Calculated properties

SrTaSbO6 (space group F-43m), on the lattice of CaTaSbO6 by LDA+U (remark: doubtful) -> directionally averaged hole effective mass (harmonic mean) 1.361 m_0
Cs3RbPt2Cl12 (space group P-4m2), +6.75% shear strain between [001] and [100] by PBE (remark: doubtful) -> directionally averaged hole effective mass (harmonic mean) 3.654 m_0
Zn5SSe3Te (space group Imm2), -1.6% biaxial strain in the (001) plane by RPBE -> strain energy 2.583 meV/atom, avg. in-plane stress (+ = tension) -0.989 GPa
O1-NiO2, -1% biaxial strain in the (0001) plane by PET-MAD-S 1.6+D3(BJ) (machine-learned potential) -> strain energy 2.604 meV/atom, avg. in-plane stress (+ = tension) -4.353 GPa
W2Se3S, sheet, +2% biaxial strain in its plane by PBE -> CBM effective mass 0.31 m_0
Sc2InAlN4 (space group P2/m), -3% biaxial strain in the (010) plane, other dimensions held by PBE (remark: doubtful) -> CBM effective mass 0.49 m_0
CoBiSbTe4, two-dimensional (2D) nanosheet by SevenNet-l3i5 (machine-learned potential) -> formation enthalpy -0.12 eV atom⁻¹
PtSe2, two-dimensional (2D) nanosheet by GFN1-xTB (tight binding) -> in-plane ⟨Y_2D⟩ 46.17 N/m
Sn3S2Se (space group C2/m), +2% uniaxial strain along [001] by HSE06@PBE -> calculated minimum direct band gap 0.614 eV
MoNbN2 (space group P-6m2), +1.6% uniaxial strain along [0001] by revPBE -> DOS within ~0.2 eV of E_F 0.509 states/eV per atom, average Fermi velocity 3.587 10⁵ m/s
ordered Ga0.25Al0.75N (space group Cm), -1% biaxial strain in the (001) plane by PBEsol -> a-axis lattice constant 11.33 Å, unit cell dimension b 3.099 Å, lattice parameter c 5.433 Å, crystallographic density D_x 4.066 g/cm³, average nearest-neighbor distance ⟨d_NN⟩ 1.889 Å, shortest Ga–neighbor distance in the first coordination shell 1.925 Å
LaYAl2O6 (space group R32) by PBE -> crystallographic density D_x 5.813 g/cm³, average nearest-neighbor distance ⟨d_NN⟩ 2.003 Å, a-axis lattice constant 5.362 Å, lattice parameter c 13.00 Å, avg. NN distance at the Y site (3 neighbors) 2.290 Å
BaPb3 (space group Pm-3m) by PBEsol -> crystallographic density D_x 9.947 g/cm³, average nearest-neighbor distance ⟨d_NN⟩ 3.551 Å, a-axis lattice constant 5.022 Å, avg. NN distance at the Ba site (12 neighbors) 3.551 Å [experiment: BaPb3 (Mg3In type, R-3m): density = 9.62 g/cm³ (single crystal, X-ray density, single-crystal X-ray diffraction)]
Sn2GeSeTe2 (space group P-3m1) by PET-MAD-S 1.6 (machine-learned potential) -> C44 40.05 GPa, Hill-averaged Poisson ratio 0.249, longitudinal wave velocity of the polycrystalline aggregate 3.543 km s⁻¹, transverse elastic wave velocity in the polycrystal 2.049 km s⁻¹, Debye characteristic temperature from elastic data 221.0 K
CaSrZr2O6 (space group P4/mmm), at 15 GPa by PET-OMAD-S (machine-learned potential) -> cell volume per atom 12.8 Å³ per atom
rutile FeF2 (space group P4_2/mnm), -1% biaxial strain in the (001) plane by PBEsol -> calculated band-gap energy 0.28 eV